Simulation summary

monoclinic InTeS (No. 14); r2SCAN+rVV10 (remark: without LO-TO splitting); highest phonon wavenumber at q = 0 (without LO–TO splitting) 322 cm⁻¹
Cs2PtC2 (P-3m1); r²SCAN; lattice thermal conductivity along the a axis at 300 K from the Boltzmann transport equation with r2SCAN 1.12 W m-1 K-1; phonon thermal conductivity along b at 300 K from r²SCAN Boltzmann transport calculations 1.12 W m-1 K-1; phonon thermal conductivity along the c axis at 300 K from r2SCAN Boltzmann transport calculations 15.45 W m-1 K-1; κ-weighted median phonon MFP (r2SCAN, BTE, 300 K) 18.3 nm; r2SCAN-BTE orientationally averaged lattice thermal conductivity at 300 K in the isotopically pure limit 5.93 W m-1 K-1; four-phonon contribution to the total scattering rate of heat-carrying phonons at 300 K (BTE, r2SCAN) 19.9 %
hexagonal ScPdIn (No. 189); r²SCAN; bulk modulus B0 106 GPa
monoclinic EuGd₂Te₄ (No. 10); Boltzmann equation in r2SCAN (remark: without scattering by electrons or spins); κph anisotropy ratio (max/min, 300 K, r2SCAN-BTE) 1.73; lattice thermal conductivity along the least conductive direction at 300 K (BTE, r2SCAN) 2.28 W m-1 K-1; direction-averaged lattice contribution to the thermal conductivity at 300 K from Boltzmann transport theory at the r2SCAN level 3.19 W m-1 K-1
cubic TiV₂O₄ (No. 227); r2SCAN+rVV10; formation energy -2.8 eV atom⁻¹
YZnAsO (P4/nmm); r2SCAN+rVV10; lattice thermal conductivity along the a axis at 300 K from the Boltzmann transport equation with r2SCAN 7.03 W m-1 K-1; phonon thermal conductivity along b at 300 K from r²SCAN Boltzmann transport calculations 7.03 W m-1 K-1; phonon thermal conductivity along the c axis at 300 K from r2SCAN Boltzmann transport calculations 3.44 W m-1 K-1; κ-weighted median phonon MFP (r2SCAN, BTE, 300 K) 16.1 nm; r2SCAN-BTE orientationally averaged lattice thermal conductivity at 300 K in the isotopically pure limit 5.87 W m-1 K-1; four-phonon contribution to the total scattering rate of heat-carrying phonons at 300 K (BTE, r2SCAN) 6.9 %
calcium ferrite-type MgAl2O4 (Pnma); r2SCAN0; calculated minimum direct energy gap 8.76 eV; theoretical density 4.03 g/cm³; energy relative to the most stable decomposition products 90 meV per atom; vs observed: MgAl2O4 (spinel, Fd-3m): density = 3.6 g/cm³ (296 K)
trigonal Zn₃MnS₄ (No. 156); r2SCAN+U; calculated minimum direct energy gap 2.74 eV
orthorhombic BaAg₂Zn₃ (No. 63); r²SCAN; shear elastic modulus 16 GPa; Young's modulus 44 GPa
orthorhombic TcRu₂ (No. 63); r²SCAN; shear elastic modulus 200 GPa; Young's modulus 501 GPa
(1 0 1) monoclinic Fe₈Co₂Ga surface (No. 12); r²SCAN; surface energy 2.4 J m-2
Bi6TeO12 (R-3), element: O, site: O2; BSE on r2SCAN; BSE core-exciton binding energy of the first O K-edge peak -0.7 eV; oxygen K-edge XANES linear dichroic signal 1.78 Mb
orthorhombic Sc₄S₃ (No. 65); r²SCAN; ρ(300 K) for 8 nm × 8 nm wire (r2SCAN, SOC-corrected where applicable) 57.1 μΩ-cm; electron Drude lifetime τD at T = 300 K from r2SCAN, with spin–orbit correction if any 12.2 fs; phonon-limited resistivity at 77 K from the Ziman formula (r2SCAN, including any spin-orbit correction) 5.72 μΩ-cm; unscreened plasma frequency (r2SCAN, spin-orbit corrected where applicable) 2.92 eV; temperature coefficient of the phonon-limited resistivity at 300 K 0.382 % per K; maximum-to-minimum directional resistivity ratio from r2SCAN with any spin-orbit coupling correction 1.86
chalcopyrite AgGaSe₂; strained cells' levels (r2SCAN, without spin-orbit coupling); electron DP constant 5.4 eV
dreyerite (BiVO₄); r²SCAN; maximum directional lattice thermal conductivity at 300 K from the Boltzmann transport equation with r2SCAN 2.48 W m-1 K-1
orthorhombic Ti₃B₃N (No. 63); r2SCAN+rVV10; atomic volume 9 Å^3/atom
monoclinic Ba₃V₄O₁₃ (No. 15); r2SCAN+U; theoretical density 4.05 g/cm³; energy relative to the most stable decomposition products 2 meV per atom
monoclinic MgPd₃As (No. 12); Meep, on r2SCAN+rVV10; contrast for dense lines and spaces on the mask 95.6 %; mask-induced best-focus difference between two pitches 7.9 nm
CaPb3Te4 (Cmmm); r2SCAN+rVV10; bulk modulus B0 44 GPa
rhombohedral Ti₈C₄N (No. 166); r2SCAN, from the optical spectrum; Drude plasma frequency 2.38 eV
hexagonal Zr₂N₂Se (No. 194); r²SCAN; shear elastic modulus 76 GPa; Young's modulus 197 GPa
wolframite InTaO4 (P2/c); r2SCAN with the gap of HSE06, with independent particles; max. principal RI (λ = 633 nm) 2.13
tetragonal Ba₂O (No. 129); rev-vdW-DF2; theoretical density 4.02 g/cm³; energy relative to the most stable decomposition products 69 meV per atom; N(EF) 0.57 per eV per atom
theta-Fe₃C; r²SCAN; max. atomic moment 2.45 μB; saturation magnetic polarisation Js 2.11 T; Fermi-level spin polarization magnitude 42 %; energy of the lowest non-ferromagnetic order relative to the ferromagnetic state 130 meV per magnetic atom; vs observed: saturation magnetisation = 1.5 T
Th2Se5 (Pbcn); r2SCANh; calculated band gap 1.6 eV
trigonal PtS₂ (No. 164); HSE06+D3; formation energy -0.4 eV atom⁻¹; vs observed: formation enthalpy = -108.8 kJ/mol
K2HgSnTe4 (I-42m); Boltzmann equation in r2SCAN+rVV10; proportion of κ_lat due to interband phonon tunnelling at 300 K (r2SCAN with vdW interactions) 10.15 %; κph anisotropy ratio (max/min, 300 K, r2SCAN-BTE) 2.01; lattice thermal conductivity along the least conductive direction at 300 K (BTE, r2SCAN) 0.55 W m-1 K-1; mean phonon Γ/ω (r2SCAN+vdW, 300 K) 4.5 %; direction-averaged lattice contribution to the thermal conductivity at 300 K from Boltzmann transport theory at the r2SCAN level 0.74 W m-1 K-1
clinopyroxene MgGeO₃ (No. 15); r2SCAN, of the electrons alone, at long wavelengths; refractive index anisotropy (Δn) 0.034; n 1.780; vs observed: MgGeO3 (phase not stated): refractive index = 1.755 (at 589 nm, middle principal value)
tetragonal AgZn₂InTe₄ (No. 82), temperature: 300, grain: 20; HSE06; maximum directional lattice thermal conductivity κ_lat at T = 300 K (BTE with HSE06 force constants) 4.42 W m-1 K-1; κL,avg (300 K, isotopically pure, BTE, HSE06) 4.43 W m-1 K-1; 4-phonon scattering normalised by total scattering for heat-transporting modes at 300 K (phonon Boltzmann equation, HSE06 hybrid DFT) 19.2 %; κ-weighted median phonon MFP (HSE06, BTE, 300 K) 172.2 nm; aa component of the lattice thermal conductivity tensor at 300 K (phonon Boltzmann equation, DFT-HSE06) 4.42 W m-1 K-1; κ_lat along the b axis at 300 K from the phonon Boltzmann equation in HSE06 4.42 W m-1 K-1
Mn2CoSn3 (Cmmm); r²SCAN; formation energy 0.0 eV atom⁻¹
orthorhombic In₄Sb₃P (No. 25); r2SCAN+rVV10; formation energy -0.2 eV atom⁻¹
tetragonal Y₃As₂Te (No. 139); r²SCAN; atomic volume 26 Å^3/atom